First-principles data

Within PBEsol (partly with r2SCAN force constants) + T-matrix and Boltzmann transport, sodium on the silicon site in 3C-SiC (space group F-43m) (neutral charge state, spin moment 3 μB, defect density 1×10²⁰ cm⁻³) (remark: the same calculation in r2SCAN missed its lab check; leaves out scattering by the defect's spin or reorientation; may not be converged in the phonon mesh; the change in the bonds probably reaches beyond the atoms calculated; from a small supercell, whose images affect the defect strongly) is found to have a reduction of the lattice thermal conductivity at 300 K of 58 % and an added thermal resistivity at 300 K of 2.9 m K/kW.

Within HSE06 (partly with r2SCAN force constants) + T-matrix and Boltzmann transport, Fe on Zn's site in ZnInGaO4 (space group R3m) (ordered model, charge +2, 4 unpaired electrons, no free-carrier scattering, 1e20 defects/cm³, averaged over directions) (remark: the same calculation in r2SCAN missed its lab check on dopants that give free carriers; the defect's scattering is probably a little low; leaves out scattering by the defect's spin or reorientation; the real, disordered material conducts heat much less well; probably a little high, from the phonon mesh) is found to have a reduction of the lattice thermal conductivity at 300 K of 18 % and an added thermal resistivity at 300 K of 8.9 m K/kW.

An interstitial boron atom in cubic diamond (C) (charge state +1, free-carrier scattering neglected, defect concentration 1 × 10²⁰ cm⁻³) was studied in r2SCAN + T-matrix and Boltzmann transport (remark: this method missed its lab check on dopants that give free carriers), where its reduction of the lattice thermal conductivity at 300 K equals 76 % and its added thermal resistivity at 300 K equals 1.3 m K/kW.

Gold on the aluminum site in sapphire (Al₂O₃) (1E20 defects/cm3 of charge -2, Au relaxes away from the ideal site, no phonon scattering by carriers, direction-averaged) was studied in HSE06 (partly with r2SCAN force constants) + T-matrix and Boltzmann transport (remark: the same calculation in r2SCAN missed its lab check on dopants that give free carriers; the defect's scattering is probably a little low), where its reduction of the lattice thermal conductivity at 300 K equals 37 % and its added thermal resistivity at 300 K equals 16 m K/kW.

Within r2SCAN + T-matrix and Boltzmann transport, selenium on the nitrogen site in wurtzite AlN (space group P6₃mc) (charge state +1, free-carrier scattering neglected, defect concentration 1 × 10²⁰ cm⁻³, directionally averaged) (remark: this method missed its lab check on dopants that give free carriers; the defect's scattering is probably a little low) is found to have a reduction of the lattice thermal conductivity at 300 K of 62 % and an added thermal resistivity at 300 K of 4.7 m K/kW.

Within HSE06 (partly with r2SCAN force constants) + T-matrix and Boltzmann transport, Cd on Ga's site in zinc-blende GaAs (space group F-43m) (charge -1, no free-carrier scattering, 1e20 defects/cm³) (remark: the same calculation in r2SCAN missed its lab check on dopants that give free carriers; the defect's scattering is probably a little low) is found to have a reduction of the lattice thermal conductivity at 300 K of 37 % and an added thermal resistivity at 300 K of 13 m K/kW.

Within r2SCAN + T-matrix and Boltzmann transport, Hf on Si's site in zinc-blende GeSi (space group F-43m) (ordered model, neutral, 1e20 defects/cm³) (remark: this method missed its lab check; the real, disordered material conducts heat much less well) is found to have a reduction of the lattice thermal conductivity at 300 K of 76 % and an added thermal resistivity at 300 K of 25 m K/kW.

Within HSE06 (partly with r2SCAN force constants) + T-matrix and Boltzmann transport, platinum on the gallium site in wurtzite GaN (space group P6₃mc) (1×10^20 uncharged defects per cm³, each with 3 unpaired electrons, mean over directions) (remark: the same calculation in r2SCAN missed its lab check; leaves out scattering by the defect's spin or reorientation) is found to have a reduction of the lattice thermal conductivity at 300 K of 60 % and an added thermal resistivity at 300 K of 6.2 m K/kW.